DFT results

Crystal	Symmetry	System	Theory	Remark	Result	experiment
YInOSe2	P4/nmm	-	r²SCAN	-	computed VBM–CBM gap 1.2 eV	-
WPt5	P-62m	+3% uniaxial strain along [1-100], other dimensions held	SevenNet-0 (machine-learned potential)	-	ΔE vs. the undeformed cell 13.57 meV atom⁻¹; uniaxial tensile stress (negative in compression) 8.550 GPa	-
rhombohedral Sr₂FeAgO₆	R-3, rhombohedral	-	GGA-PBEsol	-	lowest optical phonon frequency at Γ (imaginary shown as negative) 32.54 cm-1	-
rhombohedral graphite (C)	R-3m	+1% uniaxial strain along [11-20]	DFT-LDA	without LO-TO splitting	top zone-centre optical mode 1575 cm-1	unstrained C (diamond, Fd-3m): highest zone-centre phonon 1331 cm⁻¹ (Raman)
V2Fe	P-3m1	at 5 GPa	r²SCAN	without LO-TO splitting	top zone-centre optical mode 329 cm-1	-
cubic Mg₆GeO₈	Fm-3m, cubic	-	mBJ	-	harmonic average of the effective mass of holes over crystal directions 1.460 m₀	-
rutile GeO₂	-	shear strain of +3.6% between the [001] and [100] directions	GGA-PBEsol	-	computed direct band gap 1.558 eV	unstrained GeO2 (rutile, P42/mnm): band gap 4.68 eV
orthorhombic NbMo₅	Cmmm, orthorhombic	-	PET-OMat-S (machine-learned potential)	-	polycrystalline shear modulus in the Voigt-Reuss-Hill approximation 99.23 GPa; E_VRH 261.0 GPa; Voigt-Reuss-Hill Poisson ratio ν_VRH 0.315; longitudinal acoustic velocity (polycrystalline average) 6.125 km/s; shear sound speed (polycrystalline) 3.181 km/s; Debye temperature from elastic wave velocities 419.2 K	-